Calculated properties

Task: estimate the DFT (r2SCAN) result for FeCo2Si (space group F-43m).
Answer: mean atomic volume 10.9 Å³/atom

Q: What does DFT (PBEsol) give for NaSc27Sb6N24 (space group P31m)?
A: The crystallographic density Dx is 4.76 g/cc, the formation energy ΔEcp relative to the most competing phases is 14 meV/atom and the N(EF) is 0.12 per eV per atom.